Computed values

formula  system  functional  remark  average initial-state hafnium 4f core-level binding energy shift with respect to the mean line position within the amorphous HfO2 [eV]  lowest initial-state Hf 4f BE shift with respect to the average line position inside the a-HfO2 [eV]  upper end of the range of initial-state Hf 4f binding-energy shifts from the average line inside the a-HfO2 [eV]
HfO2/nitrided SiO2 on Si(001)  model's 2 Hf atoms bonded to six O and one N in the amorphous HfO2 in a stack  PBEsol on HSE06 geometries  atoms' shifts narrowly missed their lab check; one small model of the interface; the frozen core made Hf's shifts 21% too large in test molecules  0.35  0.28  0.41